Computed values

According to r2SCAN, SrCa3Hf4O12 (Pm, monoclinic) has a position of the strongest infrared absorption band of 239 cm⁻¹, an infrared intensity IIR of the strongest IR-active phonon of 2203 km/mol, a sum of IR intensities of 21741 km/mol and a highest infrared-active longitudinal optical mode frequency of 798 cm⁻¹.
According to r2SCAN, Ag2Ga2GeO6 (C2/m, monoclinic) has a position of the strongest infrared absorption band of 384 cm⁻¹, an infrared intensity IIR of the strongest IR-active phonon of 2053 km/mol, a sum of IR intensities of 6046 km/mol and a highest infrared-active longitudinal optical mode frequency of 705 cm⁻¹.